First-principles data

Crystal & Theory & Remark & ΔH‡ (298 K), one step [kJ/mol] \\
\hline
gas-phase reaction SeH(NHtBu) → Se + tBuNH2 & ωB97M(2)//PBE0-D3(BJ) & not checked against measurements; the products need a change of spin & 142.4 \\
gas-phase reaction As(NEt2)3 → AsH(NEt2)2 + EtN=CHMe & r2SCAN-D4//PBE0-D3(BJ) & not checked against measurements & 276.0 \\